BHCl* on Ir(111) was studied in rev-vdW-DF2, where its Bader net charge Q_ads equals 0.06 e, its work function change upon adsorption at one adsorbate per 1.03 nm² equals -0.09 eV and its highest harmonic wavenumber of the adsorbate equals 2502 cm⁻¹. Within rev-vdW-DF2, H adatom on Mo(110) precovered with 12.5 CO per nm² (simulation cell of 1.12 nm² in the surface plane) is found to have a Bader net charge Q_ads of -0.35 e, a work function shift upon adsorption of -0.03 eV and a highest harmonic wavenumber of the adsorbate of 1430 cm⁻¹. CH adsorbed on Si-terminated ZrSi2(021) (axes c < a < b) was studied in rev-vdW-DF2, where its Bader net charge Q_ads equals -1.77 e, its work function change upon adsorption at one adsorbate per 0.92 nm² equals -0.30 eV and its highest harmonic wavenumber of the adsorbate equals 2968 cm⁻¹. N(CH3)2 adsorbed on the (131) surface of C54-phase TiSi2 with mixed Si/Ti termination (lattice parameters a < b < c) was studied in rev-vdW-DF2, where its Bader net charge Q_ads equals -0.44 e, its work function change upon adsorption at one adsorbate per 1.11 nm² equals -0.20 eV and its highest harmonic wavenumber of the adsorbate equals 3010 cm⁻¹. hexafluorobutadiene adsorbed on fluorinated monoclinic ZrO2(-111), with 18.0 F per nm² (coverage 0.75 × 10¹⁴ cm⁻², molecular state) was studied in r²SCAN+rVV10 (remark: the surface is metastable, as it has a lower form), where its sum of the net atomic Bader charges over the adsorbate equals 0.02 e and its ΔE_vac on adsorption equals -0.33 eV. Within r²SCAN+rVV10, ZrCp2Cl2 adsorbed on bare Cu(111) (coverage 1.14 per nm², intact) is found to have a sum of the net atomic Bader charges over the adsorbate of -0.18 e and a Δφ upon adsorption of -1.91 eV. CH3C(O)O* on Ru(10-15) was studied in rev-vdW-DF2, where its Bader net charge Q_ads equals -0.56 e, its work function change upon adsorption at one adsorbate per 1.35 nm² equals -0.37 eV and its highest harmonic wavenumber of the adsorbate equals 3075 cm⁻¹. Within r²SCAN+rVV10, BF3 adsorbed on OH-terminated 4H-SiC(0001), with one OH on each top Si atom (coverage 1.02 × 10¹⁴ cm⁻², molecular state) (remark: an idealized termination) is found to have a sum of the net atomic Bader charges over the adsorbate of -0.05 e and a ΔE_vac on adsorption of 0.85 eV. Cl2 adsorbed at the bare (-111) face of monoclinic HfO2 (coverage 0.76 × 10¹⁴ cm⁻², molecular state) was studied in r²SCAN+rVV10 (remark: at best metastable, as a reacted form is lower in r2SCAN+rVV10), where its sum of the net atomic Bader charges over the adsorbate equals -0.11 e and its ΔE_vac on adsorption equals -0.07 eV. Within rev-vdW-DF2, atomic O coadsorbed with a pre-existing CO adlayer (3.6 nm⁻²) on Si-terminated CoSi2(111) (simulation cell of 1.12 nm² in the surface plane) is found to have a Bader net charge Q_ads of -1.33 e, a work function shift upon adsorption of 0.17 eV and a highest harmonic wavenumber of the adsorbate of 743 cm⁻¹. RuO4 on the bare Cu2O(111) surface (coverage 0.81 × 10¹⁴ cm⁻², molecular state) was studied in r²SCAN+rVV10 (remark: partly dissociated, with a bond stretched by over 18%; a bond of the surface opens), where its sum of the net atomic Bader charges over the adsorbate equals -2.08 e, its ΔE_vac on adsorption equals 0.42 eV and its unsigned net spin moment of the adsorbate by Hirshfeld population analysis equals 0.15 Bohr magnetons. Si(100)-(2×1) with one Cl on each dimer atom and adsorbed SO2 (coverage 0.85 × 10¹⁴ cm⁻², molecular state) was studied in r²SCAN+rVV10 (remark: at best metastable, as a reacted form is lower in r2SCAN+rVV10), where its sum of the net atomic Bader charges over the adsorbate equals -0.01 e and its ΔE_vac on adsorption equals 0.00 eV. SiH4 adsorbed on bare Si0.5Ge0.5(100), with buckled dimers (p(2×2)) (coverage 0.82 per nm², intact) was studied in r²SCAN+rVV10 (remark: one random arrangement of the alloy), where its sum of the net atomic Bader charges over the adsorbate equals -0.02 e and its ΔE_vac on adsorption equals -0.36 eV. Within r²SCAN+rVV10, TiCl4 on the (111) face of fluorinated bixbyite In2O3 with 3.4 bridging F/nm² (coverage 0.56 × 10¹⁴ cm⁻², molecular state) (remark: a bond of the surface opens) is found to have a sum of the net atomic Bader charges over the adsorbate of -0.09 e and a ΔE_vac on adsorption of 0.68 eV. Within r²SCAN+rVV10, tBuCOOH adsorbed on diamond(100)-(2×1), with one H on each dimer atom (coverage 0.99 per nm², intact) is found to have a sum of the net atomic Bader charges over the adsorbate of -0.02 e and a ΔE_vac on adsorption of -0.21 eV. Within r²SCAN+rVV10, CCl4 on hydroxylated α-Al2O3(0001) with 15.3 bridging OH per nm² (coverage 0.73 × 10¹⁴ cm⁻², molecular state) is found to have a sum of the net atomic Bader charges over the adsorbate of 0.00 e and a ΔE_vac on adsorption of 0.06 eV. GaMe3 adsorbed on TiN(111), with a full layer of NH in the places of the next N (coverage 1.08 × 10¹⁴ cm⁻², molecular state) was studied in r²SCAN+rVV10 (remark: an idealized termination), where its sum of the net atomic Bader charges over the adsorbate equals -0.01 e and its Δφ upon adsorption equals 0.21 eV. Al(CH3)2(ads) on θ-CuAl2(001) (Al-term., 21.9 Cu/nm² preadsorbed) (simulation cell of 1.46 nm² in the surface plane) was studied in rev-vdW-DF2 (remark: the surface itself rearranges; the layer rearranges into a lower form than its reference; an adsorbed state may be short-lived; the layer has a lower arrangement that the search missed; the layer is metastable), where its Bader net charge Q_ads equals 0.56 e, its work function shift upon adsorption equals -0.31 eV and its highest harmonic wavenumber of the adsorbate equals 3000 cm⁻¹. Within r²SCAN+rVV10, EtI adsorbed on amorphous SiO2 with 4.1 OH per nm² (coverage 0.69 × 10¹⁴ cm⁻², molecular state) (remark: one small patch, and a learned potential made the glass; the surface is metastable, as it has a lower form) is found to have a sum of the net atomic Bader charges over the adsorbate of 0.07 e and a ΔE_vac on adsorption of 0.37 eV. CHCHCC adsorbed on the Mo/N-terminated (001) surface of β-Mo2N was studied in rev-vdW-DF2, where its Bader net charge Q_ads equals -1.65 e, its work function change upon adsorption at one adsorbate per 1.08 nm² equals 0.05 eV and its highest harmonic wavenumber of the adsorbate equals 2987 cm⁻¹. Ni(CO)2 on Al/Ni-terminated NiAl(110) with 5.3 preadsorbed Al(CH3) per nm² (simulation cell of 0.94 nm² in the surface plane) was studied in rev-vdW-DF2, where its Bader net charge Q_ads equals -1.31 e, its work function shift upon adsorption equals 0.46 eV and its highest harmonic wavenumber of the adsorbate equals 1984 cm⁻¹. Ru(EtCp)2 adsorbed on Al-terminated RuAl(100) precovered with 4.3 C2H5 per nm² (simulation cell of 1.61 nm² in the surface plane) was studied in rev-vdW-DF2, where its Bader net charge Q_ads equals -0.05 e, its work function shift upon adsorption equals -0.45 eV and its highest harmonic wavenumber of the adsorbate equals 3166 cm⁻¹. Within r²SCAN+rVV10, aniline adsorbed on fluorinated anatase TiO2(101), with 5.2 terminal F and 5.2 bridging F per nm² (coverage 0.86 × 10¹⁴ cm⁻², molecular state) (remark: the gap nearly closes, so it's sensitive to the cell and method) is found to have a sum of the net atomic Bader charges over the adsorbate of 0.64 e, a ΔE_vac on adsorption of -1.62 eV and an unsigned net spin moment of the adsorbate by Hirshfeld population analysis of 0.66 Bohr magnetons. Within rev-vdW-DF2, surface-bound SiF2I on IrSi (011) in the b < a < c axis setting, Si-terminated (remark: some starts fell apart, so it may be short-lived) is found to have a Bader net charge Q_ads of 0.26 e, a work function change upon adsorption at one adsorbate per 1.57 nm² of 0.11 eV and a highest harmonic wavenumber of the adsorbate of 839 cm⁻¹.